Formula; Space group; Functional; Net magnetic moment [μB per atom]
MoF3; R-3c; DFT (r2SCAN); 0.00
Li7W5O16; P1, no. 1; r2SCAN+U; 0.00